Task: estimate the r2SCAN+rVV10 result for Cs4CaCl6 (R-3c, No. 167).
Answer: formation energy from the elements -2.5 eV per atom

Task: estimate the PBE result for NaIrSn3 (P3121).
Answer: total magnetic moment per atom 0.0 μB/atom

Q: What does r2SCAN+U give for KBaMnO4 (Pnma, No. 62) (remark: the magnetic order is undecided)?
A: The total magnetic moment per atom is 0.3 μB/atom.

Q: What does r2SCAN+rVV10 give for alpha-germanium telluride (R3m, No. 160)?
A: The ρ_calc is 6.12 g/cm³, the decomposition energy ΔEd (compound minus competing phases) is 24 meV atom⁻¹ and the cohesive energy per atom is 3.33 eV per atom.
When it is measured, the density is 6.14 g/cm³ and the cohesive energy is 589 kJ/mol (heats of formation).

Q: What does r2SCAN give for KNi5Ge3 (Cmcm, No. 63)?
A: The ρ_calc is 6.74 g/cm³, the decomposition energy ΔEd (compound minus competing phases) is 43 meV atom⁻¹, the cohesive energy per atom is 4.19 eV per atom and the DOS at the Fermi level is 0.44 per eV per atom.

Task: estimate the r2SCAN+rVV10 result for Sr2HfGeO6 (P63/mmc).
Answer: atomic volume 13 Å³ per atom

Task: estimate the r2SCAN+U+rVV10 result for WOF3 (C2, No. 5).
Answer: total magnetic moment per atom 0.2 μB/atom

Q: What does r2SCAN give for TlCrS2 (R3m, No. 160)?
A: The largest site-resolved magnetic moment is 2.37 μ_B, the saturation magnetic polarisation Js is 0.00 T, the magnitude of the spin polarization at the Fermi level is 0.0 % and the ferromagnetic stabilization energy relative to the lowest competing magnetic order is -109 meV per magnetic atom.
Experimentally, TlCrS2 (phase not stated) has a saturation moment per atom of 0.497 μB (powder, 3 K).

Task: estimate the HSE06 result for SrAg2O4 (Cmmm, No. 65).
Answer: calculated lowest direct bandgap 2.61 eV

Q: What does PBE give for Cs2PdBi2 (Cmcm, No. 63)?
A: The ρ_calc is 6.07 g/cm³, the decomposition energy ΔEd (compound minus competing phases) is -51 meV atom⁻¹ and the cohesive energy per atom is 2.45 eV per atom.

Task: estimate the r2SCAN result for La2Co2Ni2P3 (I-4m2, No. 119).
Answer: total magnetic moment per atom 0.0 μB/atom

Q: What does r2SCAN give for Cs2TlF5 (Immm, No. 71)?
A: The formation energy from the elements is -2.5 eV per atom.

Task: estimate the r2SCAN+D4 result for tetragonal zirconium oxysulfide.
Answer: ρ_calc 5.63 g/cm³ and decomposition energy ΔEd (compound minus competing phases) 20 meV atom⁻¹
Experiment gives ZrOS (cubic, P213) a density of 4.87 g/cm³.

Task: estimate the HSE06 result for CaMnTc2O6 (Pc, No. 7).
Answer: calculated lowest direct bandgap 2.64 eV and ρ_calc 5.69 g/cm³

Q: What does r2SCAN+U give for Li4Cr3F12 (C2, No. 5)?
A: The ρ_calc is 3.52 g/cm³ and the decomposition energy ΔEd (compound minus competing phases) is 10 meV atom⁻¹.

Q: What does r2SCAN+rVV10 give for FeS (Imm2)?
A: The calculated energy band gap is 0.0 eV.
In the lab, FeS (phase not stated) shows a band gap of 0.1 eV.

Q: What does r2SCAN give for potassium pyrophosphate (K4P2O7) (Cm, No. 8)?
A: The formation energy from the elements is -2.4 eV per atom.
In the lab, K4P2O7 (phase not stated) shows a formation enthalpy of -3202 kJ/mol.

Q: What does r2SCAN give for Ag4Ta3SbO12 (R-3, No. 148)?
A: The total magnetic moment per atom is 0.0 μB/atom.

Q: What does r2SCAN give for CuVO3 (Cmcm, No. 63)?
A: The ρ_calc is 3.95 g/cm³ and the cohesive energy per atom is 5.23 eV per atom.

Q: What does r2SCAN give for KCdTl (Pnma, No. 62)?
A: The formation energy from the elements is -0.1 eV per atom.

Task: estimate the PBE result for Hf5Os2Ir4Sn3 (R3m, No. 160).
Answer: total magnetic moment per atom 0.0 μB/atom

Task: estimate the r2SCAN+rVV10 result for CsBa(CO3)F (P-6m2).
Answer: atomic volume 19 Å³ per atom

Task: estimate the r2SCAN result for KTlI2 (R-3m, No. 166).
Answer: total magnetic moment per atom 0.0 μB/atom

Task: estimate the r2SCAN+U result for Cs3FeF5 (C2/m, No. 12).
Answer: formation energy from the elements -2.7 eV per atom

Task: estimate the PBE result for Be3Ti5Ta2N9 (R3m, No. 160).
Answer: calculated energy band gap 0.0 eV

Q: What does r2SCAN give for HfNiBi (Pmma)?
A: The ρ_calc is 11.01 g/cm³, the cohesive energy per atom is 4.83 eV per atom and the DOS at the Fermi level is 0.501 per eV per atom.

Q: What does PBEsol give for UNS (P4/nmm) (compare: unasked)?
A: The V0 (PBEsol) is 15.02 Å³ per atom, the PBEsol formation enthalpy ΔHf at 0 K is -1.540 eV per atom and the maximum local magnetic moment (PBEsol) is 0.80 μ_B.

Q: What does r2SCAN+rVV10 give for BiSI (I41md)?
A: The total magnetic moment per atom is 0.0 μB/atom.

Q: What does HSEsol give for Na3P (P63cm)?
A: The formation energy from the elements is -0.4 eV per atom.
In experiments on Na3P (Na3As type, P63/mmc), the formation enthalpy is -32 kcal/mol.

Q: What does r2SCAN+rVV10 give for CsHoS2 (I4/mcm, No. 140)?
A: The formation energy from the elements is -1.9 eV per atom.

Task: estimate the PBEsol result for YbZrF6 (Fm-3m, No. 225).
Answer: f-electron excitation energy to the unoccupied bands in the Hubbard-I approximation 2.9 eV

Q: What does r2SCAN give for Li8Sb2O8(O2) (P-1, No. 2)?
A: The calculated energy band gap is 3.0 eV.